{"formula": "Pa3ZrS4", "sg": "No. 221", "case": "wavelength: 633, thickness: 10", "xc": "DFT-r2SCAN", "least plasma energy over polarisations [eV]": 2.85, "width of the clear window above the lowest plasmon [eV]": 0.00, "reflectance at 633 nm [%]": 52, "plasmonic quality −ε1/ε2 at 633 nm": 0.21, "lightness L*": 71, "redness a*": 13}
{"formula": "KAgCuO4", "sg": "C2/m", "case": "wavelength: 633, thickness: 10", "xc": "DFT-r2SCAN", "least plasma energy over polarisations [eV]": 0.25, "width of the clear window above the lowest plasmon [eV]": 1.54, "reflectance at 633 nm [%]": 15, "plasmonic quality −ε1/ε2 at 633 nm": 0.00, "lightness L*": 51, "redness a*": 1}
{"formula": "MgOsSi", "sg": "No. 129", "case": "wavelength: 633, thickness: 10", "xc": "DFT-r2SCAN", "least plasma energy over polarisations [eV]": 1.35, "reflectance at 633 nm [%]": 57, "plasmonic quality −ε1/ε2 at 633 nm": 0.19, "lightness L*": 76, "redness a*": 4, "yellowness b*": 11}
{"formula": "LuTl3", "sg": "No. 221", "case": "wavelength: 633, thickness: 10", "xc": "DFT-r2SCAN", "least plasma energy over polarisations [eV]": 6.96, "reflectance at 633 nm [%]": 80, "plasmonic quality −ε1/ε2 at 633 nm": 1.42, "lightness L*": 89, "redness a*": 1, "yellowness b*": 7}
{"formula": "MnHf3N3", "sg": "No. 123", "case": "wavelength: 633, thickness: 10", "xc": "DFT-r2SCAN", "least plasma energy over polarisations [eV]": 3.06, "plasmonic quality −ε1/ε2 at 633 nm": 0.00}
{"formula": "ScHf4N5", "sg": "I4/m", "case": "wavelength: 633, thickness: 10", "xc": "DFT-r2SCAN", "least plasma energy over polarisations [eV]": 7.58, "energy of the lowest plasmon [eV]": 3.11, "width of the clear window above the lowest plasmon [eV]": 0.16, "reflectance at 633 nm [%]": 95, "plasmonic quality −ε1/ε2 at 633 nm": 9.29, "lightness L*": 97}
{"formula": "PaNiP", "sg": "No. 194", "case": "wavelength: 633, thickness: 10", "xc": "DFT-r2SCAN", "least plasma energy over polarisations [eV]": 0.98, "reflectance at 633 nm [%]": 49, "plasmonic quality −ε1/ε2 at 633 nm": 0.00, "lightness L*": 77, "redness a*": -3, "yellowness b*": 5}